Calculated properties

- IrRu2NiGe2 (space group P-4m2), (001) surface plane, 12.5 Å film: PBEsol (remark: doubtful: it includes the strain energy of another functional's geometry) surface energy γ 1.8 J m⁻²
- Sc2InAlN4 (space group R-3m), (11-20) surface plane, 6.3 Å film: PBEsol surface energy γ 2.2 J m⁻²
- Sc2O3 (space group R-3c), (0001) surface plane, 4.8 Å film: r²SCAN surface energy γ 1.7 J m⁻²
- C40 TaSi2 (space group P6422), (0001) surface, 8.8 Å film: vdW-DF-cx (remark: doubtful: it includes the strain energy of another functional's geometry) surface energy γ 2.7 J m⁻²